crystal	case	theory	remark	ΔγGB (specific resistance change from the clean GB) [fΩ m²]	resistance–area product (RA) [fΩ m²]	mean electron reflection probability [%]	areal Landauer conductance [×10¹⁵ S/m²]
Ag at the Σ5 (310)[001] symmetric tilt grain boundary in fcc Rh	substitutional at Rh site, 1.09 solute atoms/nm²	PBEsol + Landauer transport	the same calculation in r2SCAN missed its lab check on pure metals' clean boundaries; may not be converged	-0.015	0.528	55.4	1.049
Mn impurity at the hcp Ru (10-11)[1-210] symmetric tilt GB	substitutional at Ru site, 1.52 solute atoms/nm²	PBEsol + Landauer transport	the same calculation in r2SCAN missed its lab check on pure metals' clean boundaries; the functionals differ widely on the added resistance; what a magnetic solute adds depends strongly on the functional; the functionals differ on the solute's moment; may not be converged	0.024	0.307	33.2	1.079
interstitially B-doped (112)[1-10] STGB in theta-phase CuAl2	solute coverage of 1.21 nm⁻²	LAK + Landauer transport	the same calculation in r2SCAN missed its lab check on pure metals' clean boundaries; may include another fault beside the boundary; a lower structure may exist; the solute hardly binds there; the solute's site lies off the boundary plane; may not be converged	0.162	0.775	43.0	0.5552
Zn substituting for Al at the Σ3 (112)[1-10] symmetric tilt grain boundary in CsCl-type NiAl	solute coverage of 2.49 nm⁻²	LAK + Landauer transport	the same calculation in r2SCAN missed its lab check on pure metals' clean boundaries; may not be converged	0.013	0.319	25.0	0.7838
F at the Σ11 (113)[1-10] symmetric tilt grain boundary in fcc Cu	substitutional at Cu site, 1.18 solute atoms/nm²	r2SCAN + Landauer transport	this method missed its lab check on pure metals' clean boundaries; may not be converged	0.105	0.170	16.2	0.9504
Ru solutes at the coherent Σ3 (112) twin, tilt axis [1-10], in bcc Mo	substitutional at Mo site, 8.22 solute atoms/nm²	PBEsol + Landauer transport	the same calculation in r2SCAN missed its lab check on pure metals' clean boundaries; the solute changed the boundary's structure; may not be converged	0.089	0.737	47.8	0.6480
Cu substituting for Co at the Σ5 (310)[001] symmetric tilt grain boundary in fluorite CoSi2	1.12 solute atoms per nm²	LAK + Landauer transport	the same calculation in r2SCAN missed its lab check on pure metals' clean boundaries; a lower structure may exist; may not be converged	0.020	2.50	66.3	0.2655
F at the Σ5 (310)[001] symmetric tilt grain boundary in fcc Ir	substitutional at Ir site, 4.28 solute atoms/nm²	PBEsol + Landauer transport	the same calculation in r2SCAN missed its lab check on pure metals' clean boundaries; the solute changed the boundary's structure; the functionals differ widely on the added resistance; may not be converged	0.061	0.845	63.5	0.7511
P substituting for Ru at the Σ3 (112)[1-10] symmetric tilt grain boundary in CsCl-type RuAl	solute coverage of 2.29 nm⁻²	r2SCAN + Landauer transport	this method missed its lab check on pure metals' clean boundaries; the solute changed the boundary's structure; may not be converged	0.642	1.30	64.0	0.4929
Cl replacing Ni at a (011) twin boundary in NiSi (MnP-type)	solute coverage of 1.51 nm⁻²	r2SCAN + Landauer transport	this method missed its lab check on pure metals' clean boundaries; may not be converged	0.36	2.20	55.3	0.2515
symmetric (310)[001] tilt GB (Σ = 5) in L1_2-phase Al3Sc decorated with C interstitials	solute coverage of 1.89 nm⁻²	PBEsol + Landauer transport	the same calculation in r2SCAN missed its lab check on pure metals' clean boundaries; may not be converged	0.44	2.20	56.1	0.2554